First-principles data

## cubic Sc₄NiIn₁₂ (Im3̄m)
DFT (r2SCAN) results
spectral position of the reflectivity minimum: 390 nm
reflectivity at the dip: 56 %

## rhombohedral Au₂InBi (R3̄m)
DFT (r2SCAN) results
spectral position of the reflectivity minimum: 500 nm
reflectivity at the dip: 75 %